vapor-phase conversion of AlH(CH₃)₂ and SiH₂I₂ into AlH(CH₃)I and SiH₂ICH₃ by exchange of ligands / r2SCAN-D4//ωB97X-D3(BJ) (remark: not checked against measurements) / H(TS) − H(separated reactants) at 298 K on the singlet (S = 0) surface 64.7 kJ mol⁻¹
gas-phase reaction SiCl(CH3)3 + SiF(OH)(OSiH3)2 → Si(CH3)3(OSiF(OSiH3)2) + HCl, second reactant: a molecular model of a silanol beside a fluoride; surface modeled: silica / PBE0-D3(BJ)//ωB97X-D3(BJ) (remark: not checked against measurements) / H(TS) − H(separated reactants) at 298 K on the singlet (S = 0) surface 101.5 kJ mol⁻¹
gas-phase reaction Si(CH3)3(OCH3) + cyclo[OSiH2OSiH2] → Si(CH3)3(OSiH2OSiH2OCH3), second reactant: a molecular model of a siloxane ring of two Si; surface modeled: silica / PBE0-D3(BJ)//ωB97X-D3(BJ) (remark: not checked against measurements) / H(TS) − H(separated reactants) at 298 K on the singlet (S = 0) surface 23.8 kJ mol⁻¹
gas-phase reaction Al(CH3CH(CH3)O)I2 → Al(CH3)I2 + CH3CHO / r2SCAN+rVV10//PBE0-D3(BJ) (remark: the same calculation in ωB97M-V missed its lab check on main-group barriers; the saddle lies below the separated products) / ΔH‡(298 K), single step 128.2 kJ mol⁻¹
homogeneous gas reaction in which PtCl₂(CO)₂ oxidatively adds CH₄ to afford PtH(CH₃)Cl₂(CO)₂ / PBE0-D3(BJ)//ωB97X-D3(BJ) (remark: the same calculation in ωB97M-V missed its lab check on activation energies) / H(TS) − H(separated reactants) at 298 K on the singlet (S = 0) surface 214.5 kJ mol⁻¹
vapor-phase exchange reaction of RuCl₄ with SiH₃N(CH₃)₂ yielding Ru(N(CH₃)₂)Cl₃ and SiH₃Cl / ωB97M-V//ωB97X-D3(BJ) (ωB97X-V for some structures) (remark: not checked against measurements; a ground state's spin is unsure) / H(TS) − H(separated reactants) at 298 K on the singlet (S = 0) surface -38.8 kJ mol⁻¹
the gas-phase reaction HfCpCl3 + SiH(OSiH3)3 → HfHCpCl2 + SiCl(OSiH3)3, second reactant: a molecular model of a hydride; surface modeled: silica / ωB97M-V//ωB97X-D3(BJ) (remark: not checked against measurements; the saddle lies below the separated products; another of the model's groups binds in the highest saddle, which may lie too low) / H(TS) − H(separated reactants) at 298 K on the singlet (S = 0) surface 61.4 kJ mol⁻¹
gas-phase reaction SiCl3(StBu) → SiCl3(SH) + Me2C=CH2 / PBE0-D3(BJ) (remark: not checked against measurements) / one-step activation enthalpy at 298 K 170.8 kJ mol⁻¹ / ΔS^‡ for one step at 298 K, 1 bar 21 J/(mol K)
the gas-phase reaction GeCl4 + H2S → GeCl3(SH) + HCl / CCSD(T)//PBE0-D3(BJ) (remark: not checked against measurements; the barrier from the reactants' complex may be much higher) / ΔH‡ (298 K), one step, relative to separated reactants 139.1 kJ mol⁻¹
gas-phase reaction Al(C2H5)2Cl → AlH(C2H5)Cl + C2H4 / PBE0-D3(BJ) (remark: the same calculation in ωB97M-V missed its lab check on main-group barriers; the saddle lies below the separated products) / ΔH‡(298 K), single step 132.2 kJ mol⁻¹ / activation entropy ΔS‡ at 298 K, 1 bar, one step -13 J/(mol K)
gas-phase reaction Hf(N(CH3)2)3Cp → HfH(N(CH3)2)2Cp + CH3NCH2 / ωB97M-V//PBE0-D3(BJ) (remark: this method missed its lab check on main-group barriers) / ΔH‡(298 K), single step 184.9 kJ mol⁻¹
gas-phase reaction BH2(OMe) → BH3 + HCHO / r2SCAN-D4//ωB97M-V (remark: not checked against measurements; the saddle lies below the separated products) / one-step activation enthalpy at 298 K 229.7 kJ mol⁻¹
gas-phase reaction Hf(CH3O)3Cp + SiH(OSiH3)3 → Hf(Si(OSiH3)3)(CH3O)2Cp + CH3OH, second reactant: a molecular model of a hydride; surface modeled: silica / PW6B95-D3(BJ)//ωB97X-D3(BJ) (remark: not checked against measurements) / H(TS) − H(separated reactants) at 298 K on the singlet (S = 0) surface 139.6 kJ mol⁻¹
homogeneous gas reaction SiHCl₃ + O → SiCl₃ + OH (abstraction by O) / ωB97M-V//ωB97X-D3(BJ) (remark: this method missed its lab check on activation energies) / ΔH‡ (298 K, triplet path, vs. separated reactants) 5.6 kJ mol⁻¹
gas-phase abstraction Ru(cymene)(tmm) + OH → Ru(cyclo[C(CH(CH2)(CH3))CHCHC(CH3)CHCH])(tmm) + H2O, cymene: p-cymene, tmm: trimethylenemethane / PBE0-D3(BJ)//ωB97X-D3(BJ) (remark: the same calculation in ωB97M-V missed its lab check on activation energies) / Δ‡H at 298 K (doublet PES, referenced to separated reactants) -17.5 kJ mol⁻¹
gas-phase reaction Ru(EtCp)(dmpd) + HF → Ru(dmpd)F + EtCpH, dmpd: 2,4-dimethylpentadienyl / CCSD(T)//PBE0-D3(BJ) (remark: not checked against measurements; the saddle lies below the separated products; the barrier from the reactants' complex may be much higher) / ΔH‡ (298 K), one step, relative to separated reactants 151.2 kJ mol⁻¹